* hexagonal La2O3 [No. 164], complex formed by a hafnium-on-lanthanum substitution and a fluorine-on-oxygen substitution, charge +2, on the O site with 6 La at 2.73 Å: r2SCAN (remark: such values missed their lab check, which had only other elements) initial-state La 3d core-level binding-energy shift relative to the perfect crystal, averaged over 2 atoms 3.0 Å from the defect center 0.26 eV, initial-state La 3d core-level binding-energy shift relative to the perfect crystal, averaged over 2 atoms 3.1 Å from the defect center 0.27 eV, initial-state La 3d core-level binding-energy shift relative to the perfect crystal, averaged over 2 atoms 4.0 Å from the defect center 0.38 eV, ΔE_B(La 3d) w.r.t. perfect bulk (initial-state approx., 1 atom, 4.3 Å from defect center) 0.16 eV, ΔE_B(La 3d) w.r.t. perfect bulk (initial-state approx., 1 atom, 5.1 Å from defect center) 0.32 eV